HSE06 gives a hexagonal Rh₃Cu(112̄0) slab (P6̄m2, #187) (8.0-Å-thick slab) a work function of 4.45 eV. HSE06 predicts that a neutral Cu vacancy in RhCu (P4/nmm) (32-atom cell, Rh-rich) (remark: doubtful: it includes the strain energy of another functional's geometry) has a formation energy of 1.48 eV.